Pd-Au-Sn compound PdAuSn2 (P-3m1), (10-10) surface, 3.7 Å thick layer
functional: DFT (PBE)
DOS within ~0.2 eV of EF: 0.541 states/eV per atom

iridium nickel silicide IrNiSi2 (Pmm2), (110) surface, 8.9 Å thick layer
functional: DFT (PBE)
DOS within ~0.2 eV of EF: 0.321 states/eV per atom

Au-Al-Ga compound AuAlGa (F-43m), (110) surface, 6.4 Å thick layer
functional: PBEsol+D3(BJ)
DOS within ~0.2 eV of EF: 0.380 states/eV per atom

manganese iron selenide MnFeSe2 (P-4m2), sheet, 4-layer stack
functional: rev-vdW-DF2
DOS within ~0.2 eV of EF: 0.893 states/eV per atom
spin polarization around the Fermi energy: 1.27 %
largest local spin magnetic moment μ_spin: 1.545 Bohr magnetons

Co-Cu compound CoCu (P63/mmc), (10-10) surface, 4.3 Å thick layer
functional: RPBE
DOS within ~0.2 eV of EF: 0.791 states/eV per atom
spin polarization around the Fermi energy: -60.40 %
largest local spin magnetic moment μ_spin: 1.708 Bohr magnetons

WC-type chromium monocarbide
functional: optB88-vdW
DOS within ~0.2 eV of EF: 0.312 states/eV per atom
Fermi velocity averaged over the Fermi surface: 3.818 10⁵ m/s

TiMoN2 (P-3m1), (10-10) surface, 7.4 Å film
functional: r2SCAN meta-GGA
DOS within ~0.2 eV of EF: 0.571 states/eV per atom

NbTaC2 (P4/mmm), (110) surface, 8.9 Å film
functional: DFT (PBE)
DOS within ~0.2 eV of EF: 0.417 states/eV per atom

Si5C3(010) surface (Cm), 4.8 Å thick layer
functional: vdW-DF-C09
DOS within ~0.2 eV of EF: 0.113 states/eV per atom

TiTaCN(11-20) surface (R3m), 9.2 Å thick layer
functional: DFT (PBE)
DOS within ~0.2 eV of EF: 0.339 states/eV per atom

zinc iron telluride ZnFeTe2 (P-3m1), (11-20) surface, 8.3 Å thick layer
functional: DFT (PBEsol)
remark: doubtful
DOS within ~0.2 eV of EF: 0.947 states/eV per atom

tantalum carbide (TaC), (11-20) film, roughly 11 Å in thickness, outermost C sites occupied by Ge
functional: DFT (PBE)
DOS within ~0.2 eV of EF: 0.763 states/eV per atom